{"formula": "tetragonal Au₅SiSb", "sg": "P4/mmm", "case": "neutral interstitial N, 28-atom supercell, elemental reference states", "xc": "PBEsol", "defect formation enthalpy ΔHf [eV]": 2.3}
{"formula": "rhombohedral Zn₅Cd₂S₅Te₂", "sg": "R3m", "xc": "HSE06", "calculated largest eigenvalue gap in the neighborhood of the Fermi level [eV]": 1.017, "calculated energy gap between occupied and unoccupied states [eV]": 1.017}
{"formula": "Pt-Cu compound Pt₂Cu", "case": "(001)-oriented film, around 11 angstroms thick, outermost platinum swapped out for nickel", "xc": "PBEsol+DMFT", "largest lasting magnetic moment of any d shell in the paramagnetic regime [Bohr magnetons]": 0.938, "maximum instantaneous local moment of a d shell [Bohr magnetons]": 1.051}
{"formula": "trigonal HgCdSSe", "sg": "P3m1", "case": "neutral Hg vacancy (next to 3 S and 1 Se), supercell of 36 atoms", "xc": "HSE06", "calculated largest eigenvalue gap in the neighborhood of the Fermi level [eV]": 0.848, "calculated energy gap between occupied and unoccupied states [eV]": 0.000}
{"formula": "SrVO2H", "sg": "P4/mmm", "case": "Mn substituting for V, 1 in 8", "xc": "PBEsol", "remark": "doubtful", "DOS within ~0.4 eV of EF [states/eV per atom]": 0.403, "spin polarisation near the Fermi level [%]": -0.24, "net spin magnetisation per cell [Bohr magnetons]": 6.472, "largest single-site spin moment (m_max) [Bohr magnetons]": 2.502}
{"formula": "hexagonal YAuO₂ (yttrium gold oxide)", "sg": "P6₃/mmc", "case": "La substitutional on Y, 1-in-8 replacement", "xc": "r²SCAN", "substitution energy [eV]": 0.5}
{"formula": "rhombohedral Mg₄ZnSe₅ (magnesium zinc selenide)", "sg": "R3m", "xc": "HSE06", "cell parameter a [angstrom]": 4.166, "unit-cell parameter c [angstrom]": 51.13, "ρ_calc [g/cm^3]": 3.614, "mean nearest-neighbour distance [angstrom]": 2.539, "smallest interatomic separation [angstrom]": 2.468}
{"formula": "triclinic Al₂Ga₄PSb₄As", "sg": "P1", "xc": "PBEsol+D3(BJ)", "calculated Eg [eV]": 0.3}
{"formula": "cubic Ag-In-Bi compound Ag₄InBi", "sg": "F4̄3m", "case": "Sn substitutional on In, 1-in-4 replacement", "xc": "HSE06", "remark": "doubtful: it includes the strain energy of another functional's geometry", "substitution energy [eV]": 0.3}
{"formula": "orthorhombic Ag-In-Bi compound Ag₂In₃Bi (110)", "sg": "Fmm2", "case": "t_film = 4.9 Å", "xc": "r²SCAN", "surface energy [J/m2]": 0.5}
{"formula": "Rh5Cu", "sg": "P4/mmm", "case": "(110) surface, 5.7 Å film", "xc": "HSE06", "remark": "doubtful: it includes the strain energy of another functional's geometry", "surface energy [J/m2]": 2.5}
{"formula": "rhombohedral Ga-Al-Bi compound GaAlBi₂ (112̄0)", "sg": "R3m", "case": "t_film = 9.0 Å", "xc": "PET-MAD-S 1.6 (machine-learned potential)", "surface energy [J/m2]": 0.5}